First-principles data

oxygen-vacancy–hydrogen complex near the interface of a-Al2O3-capped β-Ga2O3(-201), a-Al2O3 side of interface 2, d = 0.7 Å; HISS (remark: one site in one model; the passivant doesn't stay bonded at the defect; its depth differs with its charge; the same calculation in HSE06 missed its lab check); charge transition level (CTL) +3/+1 with the β-Ga2O3 VBM set to zero 4.14 eV